Computed values

r2SCAN+rVV10 run on Fe single atom + V_Se(top) + V_Se(bottom), same column, in free-standing 1H-MoSe2 monolayer (remark: this method missed its lab check) finished: binding energy at the most stable site, relative to the free atom (positive = bound) = 3.64 eV, relative energy of the permeation transition state (reference: isolated atom) = -2.03 eV, E_f at the lowest-energy site (μ_Fe = bulk Fe) = 1.24 eV, ΔETS for passing through the sheet (ref. bulk Fe) = 2.85 eV, most favorable site energy, adatom on the perfect sheet as reference = -1.97 eV, transition-state energy of through-layer migration, adatom on the pristine layer as reference = -0.36 eV
r²SCAN run on Cu [Fm-3m], interstitial C paired with Si substituting for Cu, supercell of 108 sites, d_pair = 1.84 Å, no host neighbors in common, CN(C–Cu) = 5 (remark: not checked against measurements) finished: pair binding energy (positive when binding is favorable) = 0.081 eV
r²SCAN run on Mo [Im-3m], Al–Al solute pair (both atoms on Mo lattice sites), supercell, N_sites = 108 (remark: this method missed its lab check on indium's pairs in Cu and Ag; may not be converged with the k-mesh) finished: binding energy of the lowest-energy configuration found (positive = attractive) = 0.028 eV
rev-vdW-DF2 on r2SCAN+rVV10 geometries run on one indium atom on free-standing graphene with a six-atom hole (one ring) whose 6 rim atoms each carry one fluorine atom (remark: the same calculation in r2SCAN+rVV10 missed its lab check; a lower state that displaces an atom of the sheet isn't counted) finished: binding energy at the most stable site, relative to the free atom (positive = bound) = 1.04 eV, most favorable site energy, adatom on the perfect sheet as reference = -0.09 eV
rev-vdW-DF2 on r2SCAN+rVV10 geometries run on one In atom on free-standing monolayer 1H-MoSe2 with a vacancy of one Mo and all its six Se neighbours (remark: the same calculation in r2SCAN+rVV10 missed its lab check; the empty opening is metastable) finished: binding energy at the most stable site, relative to the free atom (positive = bound) = 5.41 eV, most favorable site energy, adatom on the perfect sheet as reference = -4.35 eV
r2SCAN+rVV10 run on single Ta atom on free-standing ML 1H-WSe2 with a pair of nearest-neighbour vacant Se columns (remark: this method missed its lab check) finished: binding energy at the most stable site, relative to the free atom (positive = bound) = 7.20 eV, relative energy of the permeation transition state (reference: isolated atom) = -5.91 eV, E_f at the lowest-energy site (μ_Ta = bulk Ta) = 1.11 eV, ΔETS for passing through the sheet (ref. bulk Ta) = 2.39 eV, most favorable site energy, adatom on the perfect sheet as reference = -5.21 eV, transition-state energy of through-layer migration, adatom on the pristine layer as reference = -3.92 eV
rev-vdW-DF2 on r2SCAN+rVV10 geometries run on Sb single atom + V_Se(top) in free-standing GaSe monolayer (remark: the same calculation in r2SCAN+rVV10 missed its lab check; may not be converged) finished: binding energy at the most stable site, relative to the free atom (positive = bound) = 2.99 eV, relative energy of the permeation transition state (reference: isolated atom) = 0.26 eV, most favorable site energy, adatom on the perfect sheet as reference = -2.74 eV, transition-state energy of through-layer migration, adatom on the pristine layer as reference = 0.51 eV
RPBE on r2SCAN+rVV10 geometries run on Zn (single atom) / free-standing pristine 1L 1T-SnS2 (remark: the same calculation in r2SCAN+rVV10 missed its lab check) finished: binding energy at the most stable site, relative to the free atom (positive = bound) = 0.36 eV
RPBE on r2SCAN+rVV10 geometries run on one In atom on free-standing monolayer 1H-WSe2 with a vacancy of one W and all its six Se neighbours (remark: the same calculation in r2SCAN+rVV10 missed its lab check; the empty opening is metastable) finished: binding energy at the most stable site, relative to the free atom (positive = bound) = 4.82 eV, most favorable site energy, adatom on the perfect sheet as reference = -4.72 eV
rev-vdW-DF2 on r2SCAN+rVV10 geometries run on Mo single atom + V_Se(top) + V_Se(bottom), same column, in free-standing 1H-MoSe2 monolayer (remark: the same calculation in r2SCAN+rVV10 missed its lab check) finished: binding energy at the most stable site, relative to the free atom (positive = bound) = 4.64 eV, relative energy of the permeation transition state (reference: isolated atom) = -3.00 eV, most favorable site energy, adatom on the perfect sheet as reference = -3.52 eV, transition-state energy of through-layer migration, adatom on the pristine layer as reference = -1.88 eV
r2SCAN+rVV10 run on one Pd atom on free-standing pristine monolayer 1H-MoTe2 (remark: this method missed its lab check) finished: binding energy at the most stable site, relative to the free atom (positive = bound) = 2.87 eV, relative energy of the permeation transition state (reference: isolated atom) = -1.84 eV, E_f at the lowest-energy site (μ_Pd = bulk Pd) = 1.57 eV, ΔETS for passing through the sheet (ref. bulk Pd) = 2.60 eV
HSE06+rVV10 on r2SCAN+rVV10 geometries run on one Sb adatom on unsupported monolayer 1H-MoS2 with both S sites of one vertical column occupied by O (remark: the same calculation in r2SCAN+rVV10 missed its lab check) finished: binding energy at the most stable site, relative to the free atom (positive = bound) = 0.38 eV, most favorable site energy, adatom on the perfect sheet as reference = -0.07 eV
HSE06+rVV10 on r2SCAN+rVV10 geometries run on free-standing monolayer 1H-MoS2 with one Re_Mo substitutional defect and one adsorbed Al atom (remark: the same calculation in r2SCAN+rVV10 missed its lab check) finished: binding energy at the most stable site, relative to the free atom (positive = bound) = 2.02 eV, relative energy of the permeation transition state (reference: isolated atom) = 0.52 eV, most favorable site energy, adatom on the perfect sheet as reference = -0.34 eV, transition-state energy of through-layer migration, adatom on the pristine layer as reference = 2.20 eV
r2SCAN+rVV10 run on isolated Cu atom on defective free-standing ML 1H-MoS2 (one V_S, upper S sublayer) (remark: this method missed its lab check) finished: binding energy at the most stable site, relative to the free atom (positive = bound) = 3.30 eV, relative energy of the permeation transition state (reference: isolated atom) = 1.58 eV, E_f at the lowest-energy site (μ_Cu = bulk Cu) = 0.83 eV, ΔETS for passing through the sheet (ref. bulk Cu) = 5.71 eV, most favorable site energy, adatom on the perfect sheet as reference = -1.52 eV, transition-state energy of through-layer migration, adatom on the pristine layer as reference = 3.36 eV
RPBE on rescaled r2SCAN geometries run on Al [Fm-3m], defect pair of titanium and off-center fluorine, each replacing one aluminum atom,, separated by 4.19 Å, their lattice sites by 2.82 Å, no host atom adjacent to both, 3 Al around F, 108-site supercell (remark: the same calculation in r2SCAN missed its lab check on indium's pairs in Cu and Ag; takes r2SCAN's k-mesh correction, which is too large for this functional; may include binding to the vacancy beside F; the interaction reaches far, so further shells and periodic images may matter) finished: pair binding energy (positive when binding is favorable) = -0.146 eV
rev-vdW-DF2 run on one Ga atom on defect-free freestanding single-layer 1H-TaS2 (remark: the same calculation in r2SCAN+rVV10 missed its lab check) finished: binding energy at the most stable site, relative to the free atom (positive = bound) = 3.24 eV, relative energy of the permeation transition state (reference: isolated atom) = 1.44 eV, E_f at the lowest-energy site (μ_Ga = bulk Ga) = -0.57 eV, ΔETS for passing through the sheet (ref. bulk Ga) = 4.10 eV